First-principles data

monoclinic HfO₂, complex formed by a substitutional titanium impurity at the hafnium site and an oxygen vacancy, charge +1, spin 1/2, on the O site with 3 Hf at a mean 2.08 Å, about C1 symmetry, nucleus: Ti with 6 O at 1.96 to 2.28 Å, part of the defect and with the most spin by DD-PBE0 on HSE06 geometries (remark: transition-metal guests' couplings missed their lab check; the orbital term is left out, and may be large) -> axial ⁴⁷Ti hyperfine coupling b (A∥ = a + 2b) 16.2 MHz